Simulation summary

At the BEEF-vdW level, rhombohedral InYSe2 [R3m] shows a CBM effective mass of 0.51 m0.